Calculated properties

With r2SCAN, we obtain for the Sc-Hf-Zr compound Sc3HfZr4 (space group Pmn21, orthorhombic) a formation energy of 0.01 eV/atom.

Calculations on Ca3Fe2TiO8 (space group P21) with r2SCAN+U yield a formation energy of -2.80 eV/atom.

Calculations on LiMn2O10P2 (space group P1, triclinic) with r2SCAN+U yield a formation energy of -2.09 eV/atom.

With r2SCAN+rVV10, we obtain for C30H34 (space group P-1, triclinic) a formation energy of -0.07 eV/atom.

With r2SCAN, we obtain for La2PtGe3 (lanthanum platinum germanide) (space group Pmm2, orthorhombic) a formation energy of -1.03 eV/atom.

With r2SCAN+rVV10, we obtain for UHf2Se6 (uranium hafnium selenide) (space group C2/m, monoclinic) a formation energy of -1.49 eV/atom.

With r2SCAN, we obtain for LaFeGe2 (lanthanum iron germanide) (space group Cmmm, orthorhombic) a formation energy of -0.54 eV/atom.

Calculations on the V-Co-Pt compound V2CoPt (space group P4/mmm, tetragonal) with r2SCAN yield a formation energy of -0.34 eV/atom.